Simulation summary

compound	symmetry	system	functional	remark	transition level above the valence band top at a hydrostatic volume change of -1.5% (-1/-2) [eV]	transition level above the valence band top at a hydrostatic volume change of +1.5% (-1/-2) [eV]	transition level above the valence band top at -2% biaxial strain in the (001) plane in the most favourable orientation (-1/-2) [eV]	transition level above the valence band top at +2% biaxial strain in the (001) plane in the most favourable orientation (-1/-2) [eV]	transition level above the valence band top at -1% strain under uniaxial stress along [110] in the most favourable orientation (-1/-2) [eV]	transition level above the valence band top at +1% strain under uniaxial stress along [110] in the most favourable orientation (-1/-2) [eV]
zinc-blende SiGe	F-43m	Sn on Ge's site next to a vacancy of Si, an ordered alloy, in its lowest form at each charge	HSE	not checked against measurements	0.652	0.668	0.670	0.589	0.576	0.633